β-Si3N4(0001) surface terminated with 6.0 NH2 and 6.0 NH per nm², band of the Si-N stretch of NH2 bonded to Si (mixed with the motion of the slab's own bonds; 2 modes per cell) at the reacting site before the step N-H* + SiMe3(NMe2) → N-SiMe2(NMe2)* + CH4, 1.5 nm² cell | rev-vdW-DF2 | d_avg of the bonds involved in the stretching mode 1.741 Å
MeSH adsorbed on bare anatase TiO2(101), coverage 0.86 per nm², intact | r2SCAN+rVV10 | shortest bond from adsorbate S to surface Ti 2.70 Å | largest-magnitude change in S-H bond length on adsorption (signed) 0.006 Å | largest-magnitude change in C-H bond length on adsorption (signed) -0.001 Å | largest-magnitude change in S-C bond length on adsorption (signed) 0.000 Å
an isolated pair of neutral H and Ag atoms, lowest electronic state found, relative to the separate atoms | scalar-relativistic ωB97M-V (remark: not checked against measurements) | pair interaction energy at an interatomic distance of 0.25 Å 616.0 eV | pair interaction energy at an interatomic distance of 0.3 Å 420.4 eV | pair interaction energy at an interatomic distance of 0.35 Å 292.7 eV | pair interaction energy at an interatomic distance of 0.4 Å 206.2 eV | pair interaction energy at an interatomic distance of 0.45 Å 146.8 eV | pair interaction energy at an interatomic distance of 0.5 Å 105.6 eV
Ir vacancy in the (100) surface of fcc Ir, ideal cut | RPBE + transition-state theory with r2SCAN vibrations (remark: the same calculation in r2SCAN missed its lab check on pure metals' adatoms) | log10[D_defect (cm²/s)] at T = 300 °C -14.3 | log10 δD_s (cm³/s) at 100 °C -36.6 | log10 δD_s (cm³/s) at 300 °C -26.8 | log10 δD_s (cm³/s) at 400 °C -24.1